Calculated properties

r2SCAN meta-GGA predicts that a Ga atom (bonded to 4 O; 3.57 Å from the defect) at interstitial H (charge -1; as H on metal; nearest metals Ga at 1.7 Å, In at 2.1 Å, Ga at 2.5 Å, Ga at 3.1 Å and Ga at 3.4 Å) in amorphous In-Ga oxide (In:Ga = 1:2) (remark: not checked against measurements; a learned potential made the glass; usually not the lowest form at this charge; without the cell's charged background, about 0.2 eV higher per unit of positive charge; with the core hole its sign may differ) has an initial-state Ga 1s binding energy relative to the average for gallium in the defect-free film of 0.02 eV and a Ga 1s binding energy shift in the initial-state approximation, relative to the same atom without the defect of -0.02 eV.